Simulation summary

1. (2×2)-O_hcp/Ru(0001) at θ_O = 0.25, surface Ru atom (bonded to H, O and 9 Ru, and to O of the adsorbate; 1.0 Å below the adsorbate-free surface's top heavy atom) beside the adsorbed product of the step H2O → OH* + H* (H2O dissociates at a bond to H), θ = 0.99 nm⁻²: PBEsol ΔSCF on r2SCAN+rVV10 geometries (remark: the product may have lower forms) core-level Ru 3d5/2 binding energy (from the Fermi level, calibrated to one measured line) 280.23 eV, core-level Ru 3d5/2 binding-energy shift (relative to the substrate's own line) 0.24 eV